Computed values

Formula & Symmetry & Theory & Remark & Density [g/cm³] & measured \\
\hline
CoPd4Cu & P4/mmm & r2SCAN meta-GGA & - & 11 & - \\
orthorhombic Pd$_3$CrO$_6$ & #65 & r2SCAN meta-GGA & - & 7.04 & - \\
orthorhombic CaYCuSe$_3$ & #63 & r2SCAN meta-GGA & elastically unstable & 5.10 & - \\
tetragonal MgTaRh$_2$ & #123 & r2SCAN meta-GGA & elastically unstable & 10.9 & - \\
β-Rb2CO3 & Pnma & r2SCAN meta-GGA & elastically unstable & 3.45 & Rb2CO3 (P21/c): density = 3.545 g/cm³ \\
AlCrTiO6 & P42nm & r2SCAN+U & - & 4.31 & - \\
monoclinic Zn$_2$Ga$_4$Sn & #12 & r2SCAN meta-GGA & - & 6.79 & - \\
tetragonal Ag$_4$Si & #114 & r2SCAN meta-GGA & - & 8.69 & - \\